First-principles data

Compound	Symmetry	System	Theory	Remark	ΔE_f [eV atom⁻¹]	lab value
tetragonal Ca1 Sc1 Se2	#123	-	DFT-HSE06	doubtful: it includes the strain energy of another functional's geometry	-1.89	-
monoclinic Ca2 Cr3 O8	#12	-	BEEF-vdW	doubtful: it includes the strain energy of another functional's geometry	-2.35	-
monoclinic F4 Mn1 Zn1	#14	-	DFT-PBEsol	not the ground state	-2.28	-
tetragonal Ni1 Pd1 Rh8 Ti6	#139	-	PET-OMat-S (machine-learned potential)	-	-0.65	-
Mg3HfNi4	P4/mmm	-	GAM	doubtful: it includes the strain energy of another functional's geometry	-0.16	-
tetragonal Ho2 Pd1 Zn1	#123	-	DFT-PBEsol	-	-0.65	-
cubic Co1 Ga1 Mn1 Ru1	#216	-	PET-OMat-S (machine-learned potential)	-	-0.21	-
trigonal ordered Ba₀.₅Sr₀.₅CuSi	#164	-	DFT-r2SCAN	-	-0.34	-
CsRbAu2O2	Immm	-	DFT-HSE06	-	-0.80	-
hexagonal SrNiO₃	-	-	RPA@r2SCAN	-	-1.85	-
VCrFeSi	F-43m	-	BLYP	doubtful: it includes the strain energy of another functional's geometry	-0.19	-
SrAgCuGe2	I-4m2	-	r2SCAN+SOC	-	-0.35	-
rhombohedral ordered InTe₀.₅S₀.₅	#160	two-dimensional (2D) nanosheet, 1 layer	r2SCAN+SOC	doubtful: it includes the strain energy of another functional's geometry	-0.53	-
trigonal Co5 Ir1 Ni4	#156	-	BEEF-vdW	-	0.04	-
cubic Ru12 W1	#204	-	PET-OMat-S (machine-learned potential)	-	0.24	-
orthorhombic Bi1 In2 S4	#74	-	DFT-HSE06	doubtful: it includes the strain energy of another functional's geometry	-0.43	-
CaLa2Zn	Immm	-	DFT-PBEsol	-	-0.09	-
tetragonal Co1 Fe1 Sb2 Ti2	#122	-	DFT-PBEsol	-	-0.56	-
LaCu2P2	I4/mmm	-	r2SCAN+SOC	-	-0.84	-
Zr5GaSn2	I4/mcm	-	DFT-r2SCAN	-	-0.65	-
NaCdPS4	I-4	-	DFT-r2SCAN	doubtful: it includes the strain energy of another functional's geometry	-0.73	-
orthorhombic Ag2 Cu2 Li1 Zn4	#71	-	DFT-HSE06	-	-0.08	-
tetragonal Ag8 Rh1	#139	-	N12	doubtful: it includes the strain energy of another functional's geometry	0.08	-
SrMoO4	Cmcm	-	vdW-DF-cx	doubtful: it includes the strain energy of another functional's geometry	-2.64	SrMoO4 (I41/a): formation enthalpy = -370 kcal/mol (298 K)